Calculations on the transition state of the gas-phase silylation Sc(N(CH3)2)3 + Si2H6 → Sc(N(CH3)2)2(SiH3) + SiH3N(CH3)2 (singlet path, step 1 of 2) with ωB97X-D3(BJ) yield a Sc-N distance (bond that the reaction breaks) of 2.10 Å, a Sc-N Mayer bond order (bond that the reaction breaks) of 0.57, a Si-Si distance (bond that the reaction breaks) of 2.34 Å, a Si-Si Mayer bond order (bond that the reaction breaks) of 0.89, a Sc-Si distance (bond that the reaction forms) of 2.90 Å and a Sc-Si Mayer bond order (bond that the reaction forms) of 0.23.